In the lab, TaC (Fm-3m) shows a formation enthalpy of -0.7592 eV/atom (298 K). DFT-PBEsol gives cubic TaC a formation energy per atom of -0.67 eV atom⁻¹.